Calculations on Sr2Pt2In (C2/c) with r2SCAN yield a theoretical density of 8.97 g/cm3, an energy above the lowest-energy combination of other phases of -30 meV per atom, a cohesive energy Ec of 4.39 eV atom⁻¹ and a Fermi-level density of states of 0.35 per eV per atom.
Calculations on tetragonal scheelite BiO4V (I4_1/a, #88) (NSP calculation) with r2SCAN+rVV10 yield a theoretical density of 7.13 g/cm3 and a cohesive energy Ec of 5.32 eV atom⁻¹. In the lab, BiO4V (pucherite, Pbcn) shows a density of 6.69 g/cm³.
Calculations on CuInSnSe4 (I-4) with r2SCAN+rVV10 yield a theoretical density of 5.52 g/cm3, an energy above the lowest-energy combination of other phases of 14 meV per atom and a cohesive energy Ec of 3.49 eV atom⁻¹. In experiments on CuInSnSe4 (tetragonal), the density is 5.58 g/cm³ (calculated from X-ray cell).
Calculations on Al5CuTi2 (P4/mmm, #123) with r2SCAN yield a theoretical density of 4.09 g/cm3, an energy above the lowest-energy combination of other phases of -24 meV per atom, a cohesive energy Ec of 4.35 eV atom⁻¹ and a Fermi-level density of states of 0.30 per eV per atom.
With r2SCAN+rVV10, we obtain for AgAlCu2O2Pt7 (R3m, #160) a theoretical density of 15.93 g/cm3, an energy above the lowest-energy combination of other phases of 68 meV per atom, a cohesive energy Ec of 5.62 eV atom⁻¹ and a Fermi-level density of states of 0.85 per eV per atom.
Calculations on AsHPd (Imma, #74) with PBEsol yield a theoretical density of 7.94 g/cm3 and a Fermi-level density of states of 0.25 per eV per atom.
Calculations on MgNi4Pr (F-43m, #216) with r2SCAN yield a theoretical density of 7.60 g/cm3, an energy above the lowest-energy combination of other phases of -29 meV per atom and a Fermi-level density of states of 0.56 per eV per atom.
Calculations on HMoNbO6 (P2_1, #4) with r2SCAN yield a theoretical density of 4.28 g/cm3, an energy above the lowest-energy combination of other phases of 17 meV per atom and a cohesive energy Ec of 5.70 eV atom⁻¹.